- amorphous SiO2 with 4.1 OH per nm², band of the bend of OH bonded to Si (mixed with the motion of the slab's own bonds; Si-O stretch of OH bonded to Si; the 3rd highest in wavenumber of 4 such; one mode per cell) at the reacting site before the step O-H* + Hf(NEtMe)4 → O-Hf(NEtMe)3* + HNEtMe, 1.5 nm² cell: r²SCAN+rVV10 (remark: one small patch, and a learned potential made the glass; less sure, as it couples to atoms that were held) contribution of the assigned motion to the band 55 %
- hydroxylated ($\bar{1}$11) face of monoclinic-phase HfO$_2$ with singly coordinated OH at 2.3 nm⁻² and bridging OH at 2.3 nm⁻², band of the bend of OH bonded to Hf (one mode per cell) at the reacting site before the step OH* + EtSH → SEt* + H2O, simulation cell of 1.3 nm²: r²SCAN+rVV10 contribution of the assigned motion to the band 78 %
- hydroxylated α-Al$_2$O$_3$(0001) with a bridging OH density of 15.3 nm⁻², band of the bend of OH bonded to two Al (the 3rd highest in wavenumber of 4 such; 2 modes per cell) at the reacting site after the step O-H* + Hf(MeCp)2Me(OMe) → O-Hf(MeCp)2(OMe)* + CH4, simulation cell of 1.4 nm²: r²SCAN+rVV10 (remark: the product may have lower forms; less sure, as it couples to atoms that were held) contribution of the assigned motion to the band 54 %
- Si(001)-(2×1) slab with the remaining surface sites passivated by hydrogen, band of the umbrella of GeH3 bonded to Ge (mixed with the umbrella of GeH3 bonded to Si; one mode per cell) at the reacting site after the step Ge2H6(g) → GeH3* + GeH3* (at neighbouring atoms of two dimers in one row (bare Si and bare Ge)), simulation cell of 2.4 nm²: r²SCAN+rVV10 (remark: the product may have lower forms) contribution of the assigned motion to the band 56 %
- β-Si$_3$N$_4$(0001) with 6.0 NH$_2$/nm² and 6.0 NH/nm², band of the skeletal bend at C bonded to three C and Hf (mixed with the C-C stretch of CH3 bonded to C; skeletal bend at CH bonded to two C and Hf; the higher in wavenumber of 2 such; 4 modes per cell) at the reacting site after the step N-H* + Hf(MeCp)2Me(OMe) → N-Hf(MeCp)2(OMe)* + CH4, simulation cell of 1.5 nm²: r²SCAN+rVV10 (remark: the product may have lower forms; less sure, as it couples to atoms that were held) contribution of the assigned motion to the band 41 %
- bare AlN(10-10), band of the umbrella of CH3 bonded to Si (mixed with the umbrella of CH3 bonded to Al and Si; 2 modes per cell) at the reacting site after the step SiMe3(NMe2) → SiMe3* + NMe2*, 0.9 nm² cell: r²SCAN+rVV10 (remark: the product may have lower forms) contribution of the assigned motion to the band 58 %
- clean Ge(001)-2×1, band of the twist of SiH2 bonded to Ge and Si (mixed with the rock of SiH3 bonded to Si; wag of SiH2 bonded to Ge and Si; one mode per cell) at the reacting site after the step Si2H6(g) → Si2H5* + H* (at neighbouring atoms of two dimers in one row (bare Ge and bare Ge)), 2.6 nm² cell: r²SCAN+rVV10 (remark: the product may have lower forms) contribution of the assigned motion to the band 45 %